DFT results

| Formula | System | Functional | Remark | net Ru growth per cycle at 100 °C [atoms/nm²] | net Ru growth per cycle at 200 °C [atoms/nm²] |
|---|---|---|---|---|---|
| thermal ALD of Ru on Ru(0001) from Ru(C6H6)(tmm), then O2, then NH3 | doses: 10 Pa for 2 s then 100 Pa for 10 s then 100 Pa for 10 s, with 5 s purges, tmm: trimethylenemethane | a mean-field microkinetic model on r2SCAN+rVV10//rev-vdW-DF2 (worse than guessing on published processes) | this model missed its lab check; the model has no sink for the precursor's carbon, so any that stays limits growth; no growth of Ru, with solid RuO2 favoured; that may be false, as this functional puts deposition too far uphill | 0.00 | 0.00 |